- AsH₃ adsorbed on fluorinated monoclinic HfO₂(001) with 7.6 bridging F per nm², adsorbed without dissociation, 0.95/nm²: rev-vdW-DF2//r²SCAN+rVV10 (remark: not checked against measurements; one of several forms of this termination; the surface is metastable, as it has a lower form) adsorption energy (negative if bound) -0.61 eV
- AlI3 adsorbed on Al-terminated θ-CuAl2(001) precovered with 2.2 hfac per nm², 1.83 nm² cell, hfac: hexafluoroacetylacetonate: rev-vdW-DF2 (remark: this method missed its lab check on clean surfaces; the surface itself rearranges; the layer rearranges into a higher form than its reference, and a lower one may exist; an adsorbed state may be short-lived; the layer has a lower arrangement that the search missed; the search may have missed a lower arrangement of the layer) adsorption energy E_ads (negative = bound) -0.86 eV
- CH₃ adsorbate on Ru(0001) predosed with 1.3 hfac per square nanometre, 1.59 nm² cell, hfac: hexafluoroacetylacetonate: r²SCAN+rVV10//rev-vdW-DF2 (remark: the same calculation in rev-vdW-DF2 missed its lab check on clean surfaces) adsorption energy E_ads (negative = bound) -2.49 eV
- AsH₃ adsorption on GaN(0001) covered by NH₂ on 0.75 and NH₃ on 0.25 of the top Ga atoms, adsorbed without dissociation, 0.95/nm²: HSE06-D3//r²SCAN+rVV10 (remark: not checked against measurements; the slab has an unscreened polarization field) adsorption energy (negative if bound) -0.28 eV
- Al(N(CH3)2)I2 adsorbed on Al/Cu-terminated η2-CuAl(001) (axes b < c < a): rev-vdW-DF2 (remark: this method missed its lab check) adsorption energy E_ads (negative = bound) -2.80 eV, formation energy w.r.t. Al(s) + CH₄(g) + NH₃(g) + HI(g) + H₂(g) -3.13 eV
- Mo(CO)6 adsorbed on Mo(321) precovered with 6.6 CO per nm², 1.67 nm² cell: rev-vdW-DF2 (remark: this method missed its lab check on clean surfaces; an adsorbed state may be short-lived) adsorption energy E_ads (negative = bound) -3.45 eV, adsorption energy relative to that on the clean surface (positive = destabilized) 1.91 eV
- Si2Cl6 adsorbed on fluorinated rutile TiO2(110), with 5.2 terminal F and 5.2 bridging F per nm², coverage 0.87 per nm², intact: rev-vdW-DF2//r²SCAN+rVV10 (remark: not checked against measurements; depends on the slab's thickness; the surface is metastable, as it has a lower form; at best metastable, as a reacted form is lower in r2SCAN+rVV10) adsorption energy (negative if bound) -0.39 eV
- adsorbed AlH₂F on Al/Ru-terminated RuAl(110): r²SCAN+rVV10//rev-vdW-DF2 (remark: the same calculation in rev-vdW-DF2 missed its lab check; the slab's lower magnetic state isn't used) adsorption energy E_ads (negative = bound) -4.31 eV, ΔE_f (vs. Al(s), HF(g), H₂(g)) -4.63 eV